crystal; space group; theory; remark; result
nickel rhodium selenide NiRh5Se8; F-43m; r²SCAN; elastically unstable; "stiffness matrix element C11 114 GPa; stiffness matrix element C12 116 GPa; stiffness matrix element C44 32.3 GPa"
strontium manganese plutonium oxide SrMnPuO6; P-31c; r²SCAN+U; -; "abs(C_Q) for Mn 9.42 MHz; position of the highest-frequency peak in the manganese NQR spectrum 2.67 MHz; principal EFG component V_zz at the O site 6.66 ×10²¹ V/m²; EFG asymmetry parameter η at the O site 0.93; abs(C_Q) for O 4.12 MHz; position of the highest-frequency peak in the oxygen NQR spectrum 1.10 MHz"